Relaxed structures from a DFT study of Al(CH2CHCH2)(N(CH3)2)2 adsorbed on Al-terminated Ni2Al3(10-11)

They can include metastable forms and reference structures, such as a clean host or a free molecule. Learned potentials proposed many of the starting structures, and made any amorphous part.

A slab (Al97C7H17N2Ni48), relaxed in rev-vdW-DF2 with the first 80 atoms held:
171
Lattice="14.4624 0 0 -5.5086 13.3723 0 0 0 30" pbc="T T F"
Al 3.022 0.398 6
Al 11.372 2.069 6
Al 5.26 3.741 6
Al -0.852 5.412 6
Al 7.498 7.084 6
Al 1.386 8.755 6
Al 9.737 10.427 6
Al 3.625 12.099 6
Al 5.679 1.039 6.107
Al 8.526 1.554 6.054
Al -0.432 2.711 6.107
Al 2.414 3.226 6.054
Al 7.918 4.382 6.107
Al 10.764 4.897 6.054
Al 1.806 6.054 6.107
Al 4.652 6.569 6.054
Al 10.156 7.725 6.107
Al -1.46 8.24 6.054
Al 4.044 9.397 6.107
Al 6.891 9.912 6.054
Al -2.068 11.068 6.107
Al 0.779 11.583 6.054
Al 6.283 12.74 6.107
Al -5.333 13.255 6.054
Ni 1.365 1.507 7.418
Ni 9.716 3.178 7.418
Ni 3.604 4.85 7.418
Ni -2.508 6.521 7.418
Ni 5.842 8.193 7.418
Ni -0.27 9.864 7.418
Ni 8.081 11.536 7.418
Ni 1.969 13.207 7.418
Ni 10.133 0.478 7.528
Ni 4.022 2.149 7.528
Ni 12.372 3.821 7.528
Ni 6.26 5.492 7.528
Ni 0.148 7.164 7.528
Ni 8.498 8.835 7.528
Ni 2.386 10.507 7.528
Ni -3.725 12.178 7.528
Al 5.819 0.945 8.839
Al -0.292 2.617 8.839
Al 8.058 4.288 8.839
Al 1.946 5.96 8.839
Al 10.296 7.631 8.839
Al 4.184 9.303 8.839
Al -1.928 10.974 8.839
Al 6.423 12.646 8.839
Al 2.973 0.43 8.892
Al 8.477 1.587 8.946
Al 11.324 2.102 8.892
Al 2.365 3.258 8.946
Al 5.212 3.773 8.892
Al 10.716 4.929 8.946
Al -0.9 5.445 8.892
Al 4.604 6.601 8.946
Al 7.45 7.116 8.892
Al -1.508 8.273 8.946
Al 1.338 8.788 8.892
Al 6.843 9.944 8.946
Al 9.689 10.459 8.892
Al 0.73 11.616 8.946
Al 3.577 12.131 8.892
Al -5.381 13.287 8.946
Ni 10.275 0.383 10.257
Ni 4.163 2.054 10.257
Ni 12.514 3.726 10.257
Ni 6.402 5.397 10.257
Ni 0.29 7.069 10.257
Ni 8.64 8.74 10.257
Ni 2.529 10.412 10.257
Ni -3.583 12.083 10.257
Ni 12.932 1.025 10.366
Ni 6.82 2.696 10.366
Ni 0.708 4.368 10.366
Ni 9.058 6.04 10.366
Ni 2.946 7.711 10.366
Ni -3.166 9.383 10.366
Ni 5.185 11.054 10.366
Ni -0.927 12.726 10.366
Al 8.605 1.505 11.624
Al 10.839 4.841 11.648
Al 4.727 6.508 11.645
Al 6.975 9.872 11.634
Al 0.867 11.535 11.643
Al -5.262 13.205 11.642
Al 2.905 0.451 11.723
Al -0.32 2.645 11.736
Al 2.502 3.168 11.693
Al 5.153 3.805 11.738
Al 1.926 5.964 11.704
Al 10.259 7.644 11.73
Al -1.383 8.181 11.651
Al 4.153 9.332 11.713
Al -1.949 10.992 11.711
Al 6.397 12.665 11.72
Al 5.774 0.985 11.761
Al 11.294 2.122 11.785
Al 8.004 4.315 11.764
Al -0.935 5.466 11.782
Al 7.411 7.158 11.753
Al 1.294 8.814 11.768
Al 9.659 10.485 11.792
Al 3.546 12.157 11.776
Ni 13.114 0.908 13.201
Ni 7.045 2.54 13.231
Ni 0.9 4.25 13.249
Ni 9.222 5.89 13.247
Ni 3.111 7.613 13.162
Ni 5.749 8.253 13.238
Ni -2.999 9.265 13.211
Ni 5.374 10.927 13.203
Ni -0.73 12.611 13.203
Ni 1.3 1.614 13.296
Ni 9.653 3.235 13.27
Ni 3.491 4.889 13.257
Ni -2.592 6.587 13.279
Ni -0.364 9.915 13.265
Ni 8.006 11.602 13.289
Ni 1.897 13.249 13.271
Al 3.097 0.491 14.343
Al 8.883 1.321 14.356
Al 5.329 3.779 14.355
Al 11.05 4.722 14.425
Al 4.847 6.414 14.438
Al 7.441 6.994 14.426
Al -1.201 8.074 14.444
Al 7.189 9.692 14.399
Al -2.158 11.16 14.447
Al 1.03 11.399 14.421
Al -5.01 13.088 14.406
Al 11.43 2.082 14.509
Al -0.472 2.744 14.516
Al -0.826 5.412 14.493
Al 1.762 6.122 14.453
Al 10.039 7.77 14.483
Al 1.404 8.756 14.48
Al 4 9.41 14.489
Al 9.758 10.422 14.518
Al 3.633 12.035 14.487
Al 6.201 12.796 14.469
Al 5.706 1.019 14.638
Al 2.656 3.128 14.726
Al 7.95 4.314 14.675
Al 4.878 2.858 16.648
N 5.664 1.029 16.7
H 7.665 1.741 16.829
N 2.912 3.136 16.808
H 8.88 5.239 16.838
H -1.645 13.276 16.922
H 2.142 1.165 17.043
C 8.199 4.398 17.015
H 3.314 5.226 16.953
H 1.976 13.351 17.037
H -0.156 12.345 17.188
C 7.028 0.958 17.265
H 8.688 3.461 17.298
H 1.61 4.771 17.253
H 6.607 5.74 17.306
C -0.632 13.331 17.346
C 2.66 4.466 17.413
C 2.068 2.152 17.52
H 1.008 2.46 17.488
C 6.943 4.716 17.515
C 5.968 3.867 18.148
H 4.803 0.13 18.436
H 7.021 1.086 18.363
H 2.851 4.452 18.501
H 2.368 2.064 18.581
H 6.395 3.052 18.747
H 5.225 4.437 18.72

A slab (Al97C7H17N2Ni48), relaxed in rev-vdW-DF2 with the first 80 atoms held:
171
Lattice="14.4624 0 0 -5.5086 13.3723 0 0 0 30" pbc="T T F"
Al 3.022 0.398 6
Al 11.372 2.069 6
Al 5.26 3.741 6
Al -0.852 5.412 6
Al 7.498 7.084 6
Al 1.386 8.755 6
Al 9.737 10.427 6
Al 3.625 12.099 6
Al 5.679 1.039 6.107
Al 8.526 1.554 6.054
Al -0.432 2.711 6.107
Al 2.414 3.226 6.054
Al 7.918 4.382 6.107
Al 10.764 4.897 6.054
Al 1.806 6.054 6.107
Al 4.652 6.569 6.054
Al 10.156 7.725 6.107
Al -1.46 8.24 6.054
Al 4.044 9.397 6.107
Al 6.891 9.912 6.054
Al -2.068 11.068 6.107
Al 0.779 11.583 6.054
Al 6.283 12.74 6.107
Al -5.333 13.255 6.054
Ni 1.365 1.507 7.418
Ni 9.716 3.178 7.418
Ni 3.604 4.85 7.418
Ni -2.508 6.521 7.418
Ni 5.842 8.193 7.418
Ni -0.27 9.864 7.418
Ni 8.081 11.536 7.418
Ni 1.969 13.207 7.418
Ni 10.133 0.478 7.528
Ni 4.022 2.149 7.528
Ni 12.372 3.821 7.528
Ni 6.26 5.492 7.528
Ni 0.148 7.164 7.528
Ni 8.498 8.835 7.528
Ni 2.386 10.507 7.528
Ni -3.725 12.178 7.528
Al 5.819 0.945 8.839
Al -0.292 2.617 8.839
Al 8.058 4.288 8.839
Al 1.946 5.96 8.839
Al 10.296 7.631 8.839
Al 4.184 9.303 8.839
Al -1.928 10.974 8.839
Al 6.423 12.646 8.839
Al 2.973 0.43 8.892
Al 8.477 1.587 8.946
Al 11.324 2.102 8.892
Al 2.365 3.258 8.946
Al 5.212 3.773 8.892
Al 10.716 4.929 8.946
Al -0.9 5.445 8.892
Al 4.604 6.601 8.946
Al 7.45 7.116 8.892
Al -1.508 8.273 8.946
Al 1.338 8.788 8.892
Al 6.843 9.944 8.946
Al 9.689 10.459 8.892
Al 0.73 11.616 8.946
Al 3.577 12.131 8.892
Al -5.381 13.287 8.946
Ni 10.275 0.383 10.257
Ni 4.163 2.054 10.257
Ni 12.514 3.726 10.257
Ni 6.402 5.397 10.257
Ni 0.29 7.069 10.257
Ni 8.64 8.74 10.257
Ni 2.529 10.412 10.257
Ni -3.583 12.083 10.257
Ni 12.932 1.025 10.366
Ni 6.82 2.696 10.366
Ni 0.708 4.368 10.366
Ni 9.058 6.04 10.366
Ni 2.946 7.711 10.366
Ni -3.166 9.383 10.366
Ni 5.185 11.054 10.366
Ni -0.927 12.726 10.366
Al 8.607 1.508 11.639
Al 10.856 4.835 11.641
Al -1.387 8.183 11.639
Al 5.79 0.965 11.706
Al -0.323 2.637 11.73
Al 2.496 3.176 11.65
Al 8.02 4.313 11.722
Al 1.94 5.972 11.712
Al 4.755 6.518 11.717
Al 7.396 7.152 11.719
Al 10.259 7.657 11.721
Al 6.976 9.836 11.717
Al -1.957 10.994 11.706
Al 0.857 11.531 11.652
Al 6.409 12.647 11.713
Al -5.256 13.197 11.651
Al 2.939 0.453 11.786
Al 11.29 2.116 11.779
Al 5.165 3.803 11.774
Al -0.927 5.47 11.779
Al 1.282 8.808 11.754
Al 4.135 9.336 11.772
Al 9.643 10.491 11.775
Al 3.536 12.175 11.754
Ni 9.245 5.914 13.147
Ni 13.119 0.904 13.204
Ni 7.001 2.591 13.19
Ni 0.89 4.24 13.204
Ni 3.107 7.606 13.207
Ni -3 9.255 13.191
Ni 5.344 10.944 13.208
Ni -0.759 12.613 13.216
Ni 1.291 1.556 13.293
Ni 9.643 3.23 13.271
Ni 3.552 4.968 13.344
Ni -2.584 6.568 13.272
Ni 5.754 8.252 13.283
Ni -0.387 9.934 13.254
Ni 7.952 11.538 13.345
Ni 1.86 13.289 13.254
Al 7.507 7.076 14.346
Al 5.579 1.148 14.448
Al 8.798 1.371 14.418
Al 2.742 3.053 14.411
Al 10.989 4.746 14.449
Al 1.688 6.128 14.43
Al -1.187 8.058 14.418
Al 1.381 8.783 14.44
Al -2.207 11.12 14.448
Al 1.029 11.415 14.431
Al 3.598 12.093 14.44
Al 6.17 12.819 14.432
Al -5.05 13.017 14.411
Al 3.036 0.388 14.507
Al 11.41 2.086 14.489
Al -0.468 2.734 14.502
Al 5.346 3.858 14.459
Al 7.908 4.43 14.495
Al -0.854 5.37 14.49
Al 10.106 7.716 14.495
Al 9.661 10.303 14.461
Al 3.965 9.449 14.595
Al 4.793 6.579 14.759
Al 6.937 9.775 14.762
N 4.766 6.855 16.775
N 6.666 9.69 16.773
H 2.645 7.076 16.927
Al 4.842 8.862 16.921
H 5.646 11.564 16.933
H 3.238 5.393 17.104
H 6.796 6.267 17.078
H 7.975 8.033 17.091
H 7.429 11.661 17.111
C 3.452 6.451 17.342
C 6.533 11.056 17.347
H 5.607 5.011 17.46
C 5.804 6.097 17.516
C 7.756 9.016 17.526
H 8.688 9.609 17.471
H 3.443 6.563 18.439
H 6.427 11.01 18.442
H 5.82 6.396 18.578
H 7.473 8.9 18.585
H 3.018 8.996 18.671
C 4.056 9.371 18.709
H 3.993 10.473 18.738
C 4.765 8.843 19.9
H 4.655 7.765 20.083
H 5.676 10.61 20.666
C 5.54 9.529 20.755
H 6.047 9.036 21.585

A slab (Al97C7H17N2Ni48), relaxed in rev-vdW-DF2 with the first 80 atoms held:
171
Lattice="14.4624 0 0 -5.5086 13.3723 0 0 0 30" pbc="T T F"
Al 3.022 0.398 6
Al 11.372 2.069 6
Al 5.26 3.741 6
Al -0.852 5.412 6
Al 7.498 7.084 6
Al 1.386 8.755 6
Al 9.737 10.427 6
Al 3.625 12.099 6
Al 5.679 1.039 6.107
Al 8.526 1.554 6.054
Al -0.432 2.711 6.107
Al 2.414 3.226 6.054
Al 7.918 4.382 6.107
Al 10.764 4.897 6.054
Al 1.806 6.054 6.107
Al 4.652 6.569 6.054
Al 10.156 7.725 6.107
Al -1.46 8.24 6.054
Al 4.044 9.397 6.107
Al 6.891 9.912 6.054
Al -2.068 11.068 6.107
Al 0.779 11.583 6.054
Al 6.283 12.74 6.107
Al -5.333 13.255 6.054
Ni 1.365 1.507 7.418
Ni 9.716 3.178 7.418
Ni 3.604 4.85 7.418
Ni -2.508 6.521 7.418
Ni 5.842 8.193 7.418
Ni -0.27 9.864 7.418
Ni 8.081 11.536 7.418
Ni 1.969 13.207 7.418
Ni 10.133 0.478 7.528
Ni 4.022 2.149 7.528
Ni 12.372 3.821 7.528
Ni 6.26 5.492 7.528
Ni 0.148 7.164 7.528
Ni 8.498 8.835 7.528
Ni 2.386 10.507 7.528
Ni -3.725 12.178 7.528
Al 5.819 0.945 8.839
Al -0.292 2.617 8.839
Al 8.058 4.288 8.839
Al 1.946 5.96 8.839
Al 10.296 7.631 8.839
Al 4.184 9.303 8.839
Al -1.928 10.974 8.839
Al 6.423 12.646 8.839
Al 2.973 0.43 8.892
Al 8.477 1.587 8.946
Al 11.324 2.102 8.892
Al 2.365 3.258 8.946
Al 5.212 3.773 8.892
Al 10.716 4.929 8.946
Al -0.9 5.445 8.892
Al 4.604 6.601 8.946
Al 7.45 7.116 8.892
Al -1.508 8.273 8.946
Al 1.338 8.788 8.892
Al 6.843 9.944 8.946
Al 9.689 10.459 8.892
Al 0.73 11.616 8.946
Al 3.577 12.131 8.892
Al -5.381 13.287 8.946
Ni 10.275 0.383 10.257
Ni 4.163 2.054 10.257
Ni 12.514 3.726 10.257
Ni 6.402 5.397 10.257
Ni 0.29 7.069 10.257
Ni 8.64 8.74 10.257
Ni 2.529 10.412 10.257
Ni -3.583 12.083 10.257
Ni 12.932 1.025 10.366
Ni 6.82 2.696 10.366
Ni 0.708 4.368 10.366
Ni 9.058 6.04 10.366
Ni 2.946 7.711 10.366
Ni -3.166 9.383 10.366
Ni 5.185 11.054 10.366
Ni -0.927 12.726 10.366
Al 8.593 1.496 11.638
Al 5.113 3.845 11.635
Al 10.861 4.835 11.648
Al -1.372 8.197 11.638
Al -5.268 13.203 11.636
Al 2.903 0.449 11.719
Al -0.337 2.641 11.734
Al 2.492 3.159 11.699
Al 8.025 4.299 11.715
Al 1.93 5.974 11.696
Al 4.733 6.515 11.714
Al 7.392 7.132 11.746
Al 10.271 7.667 11.72
Al 4.155 9.313 11.747
Al 6.97 9.839 11.673
Al -1.942 10.999 11.717
Al 0.865 11.542 11.664
Al 6.402 12.656 11.71
Al 5.749 1.013 11.798
Al 11.279 2.119 11.781
Al -0.929 5.475 11.764
Al 1.303 8.812 11.783
Al 9.655 10.487 11.789
Al 3.54 12.156 11.781
Ni 9.235 5.933 13.121
Ni 13.111 0.894 13.205
Ni 7.045 2.559 13.248
Ni 0.86 4.251 13.204
Ni -2.565 6.581 13.234
Ni 3.124 7.595 13.241
Ni -2.975 9.269 13.215
Ni 5.346 10.943 13.178
Ni -0.726 12.636 13.244
Ni 1.285 1.584 13.277
Ni 9.63 3.255 13.301
Ni 3.456 4.925 13.268
Ni 5.752 8.157 13.345
Ni -0.363 9.935 13.281
Ni 7.981 11.581 13.304
Ni 1.889 13.267 13.31
Al 5.166 3.621 14.162
Al 3.12 0.532 14.338
Al 8.893 1.326 14.39
Al 1.669 6.144 14.428
Al 7.603 7.129 14.412
Al -1.138 8.029 14.405
Al -2.218 11.193 14.441
Al -4.965 13.025 14.377
Al 11.436 2.136 14.494
Al -0.469 2.714 14.505
Al 7.817 4.488 14.459
Al 10.945 4.805 14.464
Al -0.888 5.345 14.467
Al 10.18 7.705 14.504
Al 1.436 8.81 14.493
Al 4.052 9.398 14.539
Al 7.046 9.76 14.487
Al 9.696 10.326 14.502
Al 0.997 11.431 14.469
Al 3.61 12.018 14.494
Al 6.161 12.823 14.452
Al 5.748 1.054 14.731
Al 2.498 3.155 14.686
Al 4.765 6.363 14.741
C 7.197 5.697 16.134
H 7.775 6.631 16.391
Al 4.599 3.041 16.572
C 5.716 5.883 16.555
N 2.619 3.064 16.731
N 5.648 1.349 16.777
H 7.434 2.509 16.843
H 7.735 5.012 16.832
H 2.269 0.964 16.892
H 2.529 5.188 16.954
H 5.666 6.817 17.15
H -1.382 13.259 17.066
H 0.987 4.333 17.235
H 7.649 0.785 17.271
H 0.86 1.979 17.267
C 6.975 1.656 17.366
C 1.959 1.905 17.368
C 2.08 4.281 17.385
C 5.076 0.204 17.518
C 5.265 4.714 17.47
H 0.257 12.712 17.483
H 4.444 5.064 18.119
H 6.096 4.477 18.166
H 2.203 1.86 18.445
H 6.886 1.913 18.436
H 2.286 4.276 18.47
H 4.905 0.46 18.579

A slab (Al97C7H17N2Ni48), relaxed in rev-vdW-DF2 with the first 80 atoms held:
171
Lattice="14.4624 0 0 -5.5086 13.3723 0 0 0 30" pbc="T T F"
Al 3.022 0.398 6
Al 11.372 2.069 6
Al 5.26 3.741 6
Al -0.852 5.412 6
Al 7.498 7.084 6
Al 1.386 8.755 6
Al 9.737 10.427 6
Al 3.625 12.099 6
Al 5.679 1.039 6.107
Al 8.526 1.554 6.054
Al -0.432 2.711 6.107
Al 2.414 3.226 6.054
Al 7.918 4.382 6.107
Al 10.764 4.897 6.054
Al 1.806 6.054 6.107
Al 4.652 6.569 6.054
Al 10.156 7.725 6.107
Al -1.46 8.24 6.054
Al 4.044 9.397 6.107
Al 6.891 9.912 6.054
Al -2.068 11.068 6.107
Al 0.779 11.583 6.054
Al 6.283 12.74 6.107
Al -5.333 13.255 6.054
Ni 1.365 1.507 7.418
Ni 9.716 3.178 7.418
Ni 3.604 4.85 7.418
Ni -2.508 6.521 7.418
Ni 5.842 8.193 7.418
Ni -0.27 9.864 7.418
Ni 8.081 11.536 7.418
Ni 1.969 13.207 7.418
Ni 10.133 0.478 7.528
Ni 4.022 2.149 7.528
Ni 12.372 3.821 7.528
Ni 6.26 5.492 7.528
Ni 0.148 7.164 7.528
Ni 8.498 8.835 7.528
Ni 2.386 10.507 7.528
Ni -3.725 12.178 7.528
Al 5.819 0.945 8.839
Al -0.292 2.617 8.839
Al 8.058 4.288 8.839
Al 1.946 5.96 8.839
Al 10.296 7.631 8.839
Al 4.184 9.303 8.839
Al -1.928 10.974 8.839
Al 6.423 12.646 8.839
Al 2.973 0.43 8.892
Al 8.477 1.587 8.946
Al 11.324 2.102 8.892
Al 2.365 3.258 8.946
Al 5.212 3.773 8.892
Al 10.716 4.929 8.946
Al -0.9 5.445 8.892
Al 4.604 6.601 8.946
Al 7.45 7.116 8.892
Al -1.508 8.273 8.946
Al 1.338 8.788 8.892
Al 6.843 9.944 8.946
Al 9.689 10.459 8.892
Al 0.73 11.616 8.946
Al 3.577 12.131 8.892
Al -5.381 13.287 8.946
Ni 10.275 0.383 10.257
Ni 4.163 2.054 10.257
Ni 12.514 3.726 10.257
Ni 6.402 5.397 10.257
Ni 0.29 7.069 10.257
Ni 8.64 8.74 10.257
Ni 2.529 10.412 10.257
Ni -3.583 12.083 10.257
Ni 12.932 1.025 10.366
Ni 6.82 2.696 10.366
Ni 0.708 4.368 10.366
Ni 9.058 6.04 10.366
Ni 2.946 7.711 10.366
Ni -3.166 9.383 10.366
Ni 5.185 11.054 10.366
Ni -0.927 12.726 10.366
Al 8.604 1.497 11.65
Al 2.495 3.18 11.642
Al 4.743 6.507 11.642
Al 6.963 9.854 11.639
Al 5.807 0.947 11.709
Al -0.321 2.637 11.709
Al 8.028 4.309 11.73
Al 10.847 4.847 11.65
Al 1.907 5.985 11.724
Al 10.29 7.643 11.711
Al -1.357 8.188 11.716
Al 1.285 8.823 11.721
Al 4.147 9.328 11.721
Al 0.865 11.508 11.715
Al 6.393 12.666 11.706
Al -5.255 13.203 11.652
Al 2.932 0.474 11.757
Al 11.29 2.124 11.786
Al 5.178 3.788 11.78
Al -0.947 5.474 11.777
Al 7.423 7.142 11.779
Al 9.632 10.481 11.754
Al -1.975 11.006 11.765
Al 3.532 12.163 11.775
Ni 3.131 7.586 13.147
Ni 13.099 0.913 13.216
Ni 7.008 2.577 13.202
Ni 0.888 4.265 13.194
Ni 9.24 5.912 13.204
Ni -3.007 9.275 13.198
Ni 5.349 10.927 13.191
Ni -0.769 12.621 13.202
Ni 1.257 1.588 13.261
Ni 9.643 3.229 13.292
Ni 3.532 4.901 13.272
Ni -2.56 6.642 13.346
Ni 5.764 8.24 13.272
Ni -0.358 9.922 13.279
Ni 7.961 11.605 13.25
Ni 1.84 13.212 13.34
Al 5.565 1.123 14.425
Al 8.809 1.318 14.411
Al 2.687 3.043 14.423
Al 11.094 4.725 14.41
Al 10.035 7.801 14.427
Al 1.39 8.743 14.351
Al 7.163 9.729 14.418
Al 9.73 10.454 14.439
Al 6.145 12.791 14.449
Al -5.085 13.084 14.43
Al 2.993 0.392 14.451
Al 11.387 2.059 14.507
Al -0.534 2.821 14.451
Al 5.3 3.761 14.492
Al 7.885 4.404 14.504
Al -0.764 5.538 14.464
Al 1.802 6.1 14.503
Al 4.873 6.42 14.451
Al 7.494 7.039 14.489
Al 3.989 9.389 14.495
Al 3.55 11.978 14.461
Al -2.153 11.123 14.568
Al 0.826 11.449 14.749
Al -1.327 8.26 14.764
N -1.372 8.561 16.783
N 0.543 11.386 16.762
H -3.49 8.816 16.938
Al -1.288 10.571 16.892
H -0.472 13.265 16.908
H -2.926 7.119 17.078
H 0.651 7.968 17.116
H 1.842 9.727 17.103
H 1.319 13.358 17.058
C -2.693 8.168 17.339
C 0.422 12.762 17.312
H -0.549 6.727 17.517
C -0.346 7.813 17.548
C 1.618 10.714 17.528
H 2.552 11.304 17.49
H -3.98 11.965 17.841
H 1.875 0.954 18.186
C -3.049 12.289 18.326
H -2.7 8.254 18.438
H 0.327 12.739 18.41
C 2.635 0.236 18.499
H -0.342 8.136 18.605
H 1.323 10.599 18.587
C -2.092 11.197 18.643
H 3.532 0.643 18.972
H -2.62 10.35 19.11
H -1.314 11.531 19.35

A slab (Al97C7H17N2Ni48), relaxed in rev-vdW-DF2 with the first 80 atoms held:
171
Lattice="14.4624 0 0 -5.5086 13.3723 0 0 0 30" pbc="T T F"
Al 3.022 0.398 6
Al 11.372 2.069 6
Al 5.26 3.741 6
Al -0.852 5.412 6
Al 7.498 7.084 6
Al 1.386 8.755 6
Al 9.737 10.427 6
Al 3.625 12.099 6
Al 5.679 1.039 6.107
Al 8.526 1.554 6.054
Al -0.432 2.711 6.107
Al 2.414 3.226 6.054
Al 7.918 4.382 6.107
Al 10.764 4.897 6.054
Al 1.806 6.054 6.107
Al 4.652 6.569 6.054
Al 10.156 7.725 6.107
Al -1.46 8.24 6.054
Al 4.044 9.397 6.107
Al 6.891 9.912 6.054
Al -2.068 11.068 6.107
Al 0.779 11.583 6.054
Al 6.283 12.74 6.107
Al -5.333 13.255 6.054
Ni 1.365 1.507 7.418
Ni 9.716 3.178 7.418
Ni 3.604 4.85 7.418
Ni -2.508 6.521 7.418
Ni 5.842 8.193 7.418
Ni -0.27 9.864 7.418
Ni 8.081 11.536 7.418
Ni 1.969 13.207 7.418
Ni 10.133 0.478 7.528
Ni 4.022 2.149 7.528
Ni 12.372 3.821 7.528
Ni 6.26 5.492 7.528
Ni 0.148 7.164 7.528
Ni 8.498 8.835 7.528
Ni 2.386 10.507 7.528
Ni -3.725 12.178 7.528
Al 5.819 0.945 8.839
Al -0.292 2.617 8.839
Al 8.058 4.288 8.839
Al 1.946 5.96 8.839
Al 10.296 7.631 8.839
Al 4.184 9.303 8.839
Al -1.928 10.974 8.839
Al 6.423 12.646 8.839
Al 2.973 0.43 8.892
Al 8.477 1.587 8.946
Al 11.324 2.102 8.892
Al 2.365 3.258 8.946
Al 5.212 3.773 8.892
Al 10.716 4.929 8.946
Al -0.9 5.445 8.892
Al 4.604 6.601 8.946
Al 7.45 7.116 8.892
Al -1.508 8.273 8.946
Al 1.338 8.788 8.892
Al 6.843 9.944 8.946
Al 9.689 10.459 8.892
Al 0.73 11.616 8.946
Al 3.577 12.131 8.892
Al -5.381 13.287 8.946
Ni 10.275 0.383 10.257
Ni 4.163 2.054 10.257
Ni 12.514 3.726 10.257
Ni 6.402 5.397 10.257
Ni 0.29 7.069 10.257
Ni 8.64 8.74 10.257
Ni 2.529 10.412 10.257
Ni -3.583 12.083 10.257
Ni 12.932 1.025 10.366
Ni 6.82 2.696 10.366
Ni 0.708 4.368 10.366
Ni 9.058 6.04 10.366
Ni 2.946 7.711 10.366
Ni -3.166 9.383 10.366
Ni 5.185 11.054 10.366
Ni -0.927 12.726 10.366
Al 2.862 0.505 11.616
Al 4.734 6.529 11.645
Al 6.958 9.852 11.644
Al 0.862 11.528 11.609
Al 8.596 1.488 11.658
Al -0.312 2.63 11.672
Al 2.503 3.181 11.703
Al 5.174 3.833 11.738
Al 8.03 4.293 11.724
Al 10.839 4.847 11.652
Al 1.913 5.984 11.74
Al 10.282 7.655 11.723
Al -1.372 8.201 11.658
Al 4.155 9.322 11.731
Al 9.619 10.471 11.739
Al 6.388 12.667 11.74
Al -5.257 13.189 11.704
Al 5.736 0.995 11.796
Al 11.277 2.131 11.772
Al -0.945 5.477 11.772
Al 7.426 7.132 11.806
Al 1.308 8.808 11.777
Al -2.005 11.033 11.796
Al 3.546 12.151 11.777
Ni -0.699 12.572 13.142
Ni 13.088 0.908 13.213
Ni 1.208 1.613 13.235
Ni 0.876 4.268 13.214
Ni 9.235 5.921 13.233
Ni 3.144 7.58 13.212
Ni 5.381 10.921 13.212
Ni 6.973 2.522 13.259
Ni 9.612 3.239 13.282
Ni 3.487 4.85 13.324
Ni -2.605 6.594 13.282
Ni 5.77 8.241 13.305
Ni -2.947 9.308 13.26
Ni -0.339 9.909 13.251
Ni 8.036 11.644 13.326
Ni 1.901 13.255 13.251
Al 3.031 0.386 14.117
Al 1.117 11.357 14.348
Al -0.599 2.822 14.368
Al 5.143 3.501 14.361
Al 11.059 4.7 14.423
Al 4.978 6.283 14.395
Al 7.281 9.718 14.393
Al 9.915 10.631 14.362
Al 8.744 1.387 14.458
Al 11.329 2.018 14.475
Al 7.747 4.426 14.455
Al -0.82 5.472 14.476
Al 1.78 6.085 14.514
Al 7.523 7.066 14.539
Al 10.048 7.868 14.454
Al -1.221 8.101 14.457
Al 1.396 8.709 14.483
Al 3.98 9.44 14.486
Al 3.671 12.107 14.484
Al 6.243 12.752 14.514
Al 2.504 3.055 14.705
Al -5.145 13.24 14.708
Al 5.66 0.818 14.788
Al -1.869 11.167 14.788
Al 2.436 0.789 16.558
N 2.42 2.778 16.75
N 0.585 0.059 16.751
C 5.419 0.322 16.768
C -1.514 11.578 16.768
H 13.737 1.747 16.873
H 0.366 3.365 16.885
H 4.544 2.754 16.97
H -0.53 11.114 16.997
H -4.109 11.47 16.983
H 0.709 12.952 16.986
C -1.444 13.068 17.208
H 13.035 0.217 17.413
C 13.962 0.819 17.412
H 5.673 1.191 17.399
C 3.665 3.218 17.433
C 1.315 3.501 17.418
H 3.774 4.314 17.357
H 1.527 4.586 17.419
H -2.231 11.017 17.393
H 8.618 11.607 17.369
C -4.867 12.117 17.442
H -1.481 13.093 18.32
H -0.247 1.061 18.46
H 3.643 2.942 18.503
H 1.19 3.175 18.466
H -4.622 12.246 18.512
